Relaxed structures from a DFT study of the step MoOCl4 → MoOCl3* + Cl* on bare W(110)

They can include metastable forms, forms that only their symmetry keeps from distorting, and reference structures, such as a clean host or a free molecule. Many lattices were held, and may come from another functional. Learned potentials proposed many of the starting structures, and made any amorphous part.

A slab (4 Cl, 1 Mo, 1 O and 64 W atoms, net moment 0.6 μB), relaxed in r2SCAN+rVV10 with the first 32 atoms held:
70
Lattice="10.9511 0 0 -3.6504 10.3248 0 0 0 19" pbc="T T F"
W 0.913 1.291 4.75
W 3.65 1.291 4.75
W 6.388 1.291 4.75
W 9.126 1.291 4.75
W 0 3.872 4.75
W 2.738 3.872 4.75
W 5.475 3.872 4.75
W 8.213 3.872 4.75
W -0.913 6.453 4.75
W 1.825 6.453 4.75
W 4.563 6.453 4.75
W 7.301 6.453 4.75
W -1.825 9.034 4.75
W 0.913 9.034 4.75
W 3.65 9.034 4.75
W 6.388 9.034 4.75
W 0 0 6.985
W 2.738 0 6.985
W 5.476 0 6.985
W 8.213 0 6.985
W -0.913 2.581 6.985
W 1.825 2.581 6.985
W 4.563 2.581 6.985
W 7.301 2.581 6.985
W -1.825 5.162 6.985
W 0.913 5.162 6.985
W 3.65 5.162 6.985
W 6.388 5.162 6.985
W -2.738 7.744 6.985
W 0 7.744 6.985
W 2.738 7.744 6.985
W 5.475 7.744 6.985
W 0.914 1.285 9.233
W 3.643 1.285 9.194
W 6.393 1.29 9.218
W 9.129 1.295 9.212
W 2.737 3.845 9.209
W 0.012 3.857 9.223
W 5.474 3.888 9.234
W 8.189 3.892 9.242
W -0.916 6.451 9.208
W 1.821 6.46 9.206
W 4.591 6.458 9.209
W 7.314 6.45 9.187
W -1.824 9.04 9.237
W 0.924 9.027 9.218
W 3.647 9.041 9.204
W 6.4 9.036 9.23
W 4.542 2.56 11.34
W 0.862 5.166 11.325
W 3.632 5.201 11.332
W 5.493 7.756 11.307
W 4.582 10.306 11.349
W 10.904 0.035 11.396
W 7.353 2.521 11.384
W -0.904 2.566 11.359
W 9.113 5.175 11.365
W 0.038 7.687 11.362
W 2.717 7.75 11.419
W 8.225 7.685 11.372
W -0.884 10.301 11.354
W 1.838 10.268 11.367
W 1.84 2.603 11.514
W 6.415 5.187 11.676
Cl -2.358 9.43 13.272
Mo 4.308 4.041 13.437
Cl 5.715 1.915 13.488
O 6.048 4.961 13.505
Cl 3.266 6.349 13.641
Cl 2.168 2.847 14.015

A slab (4 Cl, 1 Mo, 1 O and 64 W atoms, net moment 0.6 μB), relaxed in rev-vdW-DF2 with the first 32 atoms held:
70
Lattice="10.9511 0 0 -3.6504 10.3248 0 0 0 19" pbc="T T F"
W 0.913 1.291 4.75
W 3.65 1.291 4.75
W 6.388 1.291 4.75
W 9.126 1.291 4.75
W 0 3.872 4.75
W 2.738 3.872 4.75
W 5.475 3.872 4.75
W 8.213 3.872 4.75
W -0.913 6.453 4.75
W 1.825 6.453 4.75
W 4.563 6.453 4.75
W 7.301 6.453 4.75
W -1.825 9.034 4.75
W 0.913 9.034 4.75
W 3.65 9.034 4.75
W 6.388 9.034 4.75
W 0 0 6.985
W 2.738 0 6.985
W 5.476 0 6.985
W 8.213 0 6.985
W -0.913 2.581 6.985
W 1.825 2.581 6.985
W 4.563 2.581 6.985
W 7.301 2.581 6.985
W -1.825 5.162 6.985
W 0.913 5.162 6.985
W 3.65 5.162 6.985
W 6.388 5.162 6.985
W -2.738 7.744 6.985
W 0 7.744 6.985
W 2.738 7.744 6.985
W 5.475 7.744 6.985
W 0.914 1.287 9.244
W 3.645 1.285 9.203
W 6.392 1.292 9.227
W 9.128 1.294 9.224
W 2.738 3.843 9.218
W 0.012 3.857 9.232
W 5.474 3.89 9.247
W 8.191 3.892 9.25
W 7.313 6.447 9.198
W -0.916 6.451 9.219
W 1.821 6.46 9.214
W 4.587 6.459 9.214
W -1.825 9.038 9.244
W 0.924 9.029 9.228
W 3.648 9.04 9.213
W 6.402 9.037 9.239
W 0.862 5.162 11.346
W 5.492 7.751 11.33
W 10.902 0.038 11.419
W 7.355 2.516 11.406
W -0.903 2.569 11.388
W 4.542 2.562 11.371
W 3.626 5.203 11.352
W 9.114 5.174 11.389
W -2.72 7.691 11.392
W 0.039 7.689 11.383
W 2.719 7.749 11.442
W -0.882 10.301 11.379
W 1.838 10.266 11.384
W 4.583 10.302 11.374
W 1.837 2.603 11.532
W 6.424 5.18 11.68
Cl -2.372 9.435 13.307
Mo 4.329 4.058 13.447
Cl 5.742 1.939 13.518
O 6.044 5.003 13.537
Cl 3.288 6.375 13.657
Cl 2.193 2.845 14.037

A slab (4 Cl, 1 Mo, 1 O and 64 W atoms, net moment 0.6 μB), relaxed in PBEsol with the first 32 atoms held:
70
Lattice="10.9511 0 0 -3.6504 10.3248 0 0 0 19" pbc="T T F"
W 0.913 1.291 4.75
W 3.65 1.291 4.75
W 6.388 1.291 4.75
W 9.126 1.291 4.75
W 0 3.872 4.75
W 2.738 3.872 4.75
W 5.475 3.872 4.75
W 8.213 3.872 4.75
W -0.913 6.453 4.75
W 1.825 6.453 4.75
W 4.563 6.453 4.75
W 7.301 6.453 4.75
W -1.825 9.034 4.75
W 0.913 9.034 4.75
W 3.65 9.034 4.75
W 6.388 9.034 4.75
W 0 0 6.985
W 2.738 0 6.985
W 5.476 0 6.985
W 8.213 0 6.985
W -0.913 2.581 6.985
W 1.825 2.581 6.985
W 4.563 2.581 6.985
W 7.301 2.581 6.985
W -1.825 5.162 6.985
W 0.913 5.162 6.985
W 3.65 5.162 6.985
W 6.388 5.162 6.985
W -2.738 7.744 6.985
W 0 7.744 6.985
W 2.738 7.744 6.985
W 5.475 7.744 6.985
W 0.915 1.287 9.218
W 3.643 1.284 9.176
W 6.391 1.292 9.203
W 9.127 1.295 9.198
W 2.736 3.841 9.19
W 0.012 3.855 9.207
W 5.475 3.89 9.219
W 8.192 3.892 9.222
W 7.313 6.447 9.17
W -0.916 6.451 9.194
W 1.822 6.46 9.189
W 4.589 6.46 9.187
W -1.825 9.038 9.219
W 0.924 9.03 9.204
W 3.65 9.039 9.187
W 6.404 9.035 9.214
W -0.904 2.57 11.333
W 4.539 2.564 11.318
W 0.862 5.164 11.294
W 3.628 5.205 11.296
W 9.115 5.177 11.334
W -2.716 7.693 11.34
W 0.041 7.688 11.331
W 5.492 7.754 11.277
W -0.883 10.301 11.329
W 1.836 10.258 11.328
W 4.581 10.303 11.321
W 10.9 0.041 11.364
W 7.354 2.513 11.358
W 2.718 7.748 11.389
W 1.839 2.608 11.481
W 6.428 5.182 11.611
Cl -2.374 9.427 13.204
Cl 5.771 1.991 13.409
Mo 4.347 4.071 13.369
O 6.047 5.011 13.461
Cl 3.319 6.368 13.558
Cl 2.224 2.874 13.95
